{"compound": "CoSCl", "space_group": "C2/m", "method": "HSE06", "calculated smallest direct gap [eV]": 2.555}
{"compound": "CoNi2In", "space_group": "P4/mmm", "method": "PBEsol+SOC", "magnetic moment [μB per atom]": 0.5}
{"compound": "AuNi2VS4", "space_group": "P-42m", "system": "lattice parameters set to AgNi2VS4 values", "method": "N12", "magnetic moment [μB per atom]": 0.2}
{"compound": "C4H3N3", "space_group": "Pc", "system": "uniaxially strained by +4.5% along [001]", "method": "rVV10", "E_strain [meV/atom]": 3.148, "uniaxial stress (tension positive) [GPa]": 1.923}
{"compound": "C14H30Cl2N4O8", "space_group": "P1", "system": "pressure: 1 GPa", "method": "rVV10", "longest Cl bond length in the first coordination shell [Å]": 1.496, "volumetric strain [%]": -4.568}
{"compound": "Cd6Mg2Se5Te3", "space_group": "P3m1", "method": "HSE06", "calculated VBM–CBM gap [eV]": 1.1}
{"compound": "Mg2CuScSe4", "space_group": "I-4", "system": "pressure: 6 GPa", "method": "r²SCAN", "calculated VBM–CBM gap [eV]": 2.3}
{"compound": "Au3TaS3Te", "space_group": "R3m", "method": "MACE-MPA-0 (machine-learned potential)", "bulk modulus B [GPa]": 20}